First-principles data

With HSE06, we obtain for kesterite-type Cu$_{2}$ZnSnS$_{4}$ (biaxially strained by +2.4% in the (001) plane) a computed band gap E$_{g}$ of 1.20 eV.